Computed values

WTiMo2Te8 [Pmm2] was studied in rVV10, where its wavenumber of the lowest-lying optical phonon at the Brillouin zone centre (negative if imaginary) equals 21.92 cm-1.

Within HSE, LuRhPtAu [Pmmm] is found to have a wavenumber of the lowest-lying optical phonon at the Brillouin zone centre (negative if imaginary) of 96.45 cm-1.

Within PET-MAD-S 1.6+D3(BJ) (machine-learned potential), InAlSb2 [P-4m2] (-1.6% biaxial strain in the (001) plane) is found to have a wavenumber of the lowest-lying optical phonon at the Brillouin zone centre (negative if imaginary) of 35.46 cm-1.

Within rVV10, triclinic H₂AlCl₅ [P1] is found to have a wavenumber of the lowest-lying optical phonon at the Brillouin zone centre (negative if imaginary) of 49.46 cm-1.

tetragonal SnIn₂ZnSb₄ [I4̄2m] was studied in LDA, where its wavenumber of the lowest-lying optical phonon at the Brillouin zone centre (negative if imaginary) equals 41.66 cm-1.

Within PET-MAD-S 1.6 (machine-learned potential), V2MoN3 [R32] is found to have a wavenumber of the lowest-lying optical phonon at the Brillouin zone centre (negative if imaginary) of 286.0 cm-1.

trigonal ordered In₀.₂₅Al₀.₇₅Sb [P3m1] was studied in SevenNet-l3i5 (machine-learned potential), where its wavenumber of the lowest-lying optical phonon at the Brillouin zone centre (negative if imaginary) equals 29.32 cm-1.

Within MACE-MPA-0+D3(BJ) (machine-learned potential), monoclinic In₂CdCu₂Se₅ [Cm] is found to have a wavenumber of the lowest-lying optical phonon at the Brillouin zone centre (negative if imaginary) of 32.30 cm-1.